First-principles data

Compound	Space group	Case	Method	Remark	Result
Ga1 In1 O6 Sn1 Sr1	R3	-	evGW0@r²SCAN	-	computed band gap 3.64 eV
F6 In2 Rb1 Y1	R3	-	HISS	-	computed band gap 4.51 eV
Al5 As1 P4	I-4m2	pressurized to 3 GPa	PBEsol	-	lowest Γ-point phonon frequency excluding acoustic modes (imaginary reported as negative) 80.90 cm-1; average κL at room temperature 38.13 W/m-K; lattice thermal conductivity perpendicular to the c axis at room temperature 44.09 W/m-K; mean phonon thermal conductivity κph at room temperature, excluding phonon-isotope scattering 38.13 W/m-K
Al4 As2 In1 P3	Imm2	-3.6% (001) biaxial strain	PBEsol	-	elastic strain energy 21.51 meV atom⁻¹; mean in-plane stress σ∥ (positive = tensile) -4.461 GPa
Mg1 Pb1 S4 Sn1 Zn1	P2/m	ε_[010] = +2.4%, uniaxial	r²SCAN+rVV10	-	mean atomic volume 21.1 Å³/atom
Al1 Ba1 Hf1 Ir1	F-43m	-	LDA	-	power reflection coefficient at 589 nm 64.98 %; index of refraction n for 589 nm light 3.916; optical extinction coefficient at a wavelength of 589 nm 4.535; index of refraction n for 193 nm light 1.340; optical extinction coefficient at a wavelength of 193 nm 2.413
Au1 Sc2 Si2 Zn1	P-6m2	-	SevenNet-0 (machine-learned potential)	-	ΔEf -0.66 eV atom⁻¹
Pb2 S1 Se1 Sn1 Te1	C2	-	rev-vdW-DF2	doubtful: the cell and its end members may not have kept one structure	ΔE_mix vs. Imm2 Pb2SnSSe2 and Imm2 Pb2SnSTe2 11.51 meV atom⁻¹
Ba3Pd3Zn3Ga2Si	Cm	-	LDA	doubtful: it includes the strain energy of another functional's geometry	ΔE_mix vs. R3m BaPdZnGa and R3m BaPdZnSi 3.218 meV atom⁻¹
Cd1 Mg3 O4	R-3m	-	TASK	doubtful	orientationally averaged effective hole mass (harmonic average) 1.068 mₑ
Mg1 Rb2 Se4 Si1	I-42m	same cell size and shape as Rb2MgSiS4	r²SCAN	-	lowest Γ-point phonon frequency excluding acoustic modes (imaginary reported as negative) 72.02 cm-1
Al5 As5 Ga1 P1	P3m1	+2.4% (0001) biaxial strain	HSE06	-	computed band gap 1.79 eV
Ni6 Ta1 V1	Cmmm	-	PET-OMAD-S (machine-learned potential)	-	mean atomic volume 11.4 Å³/atom
Rh1 Ti2	I4/mmm	-	PET-OMAD-S (machine-learned potential)	-	incompressibility 156 GPa
Co4 Zn1	I4/m	pressurized to 16 GPa	r²SCAN+SOC	-	DOS within ~0.2 eV of EF 0.703 states/eV per atom; highest spin moment of any atom 1.742 μ_B; maximum absolute local orbital moment 0.067 μ_B
NaMgSbO4	I-4	at 20 GPa	r²SCAN	-	computed minimum direct band gap 2.489 eV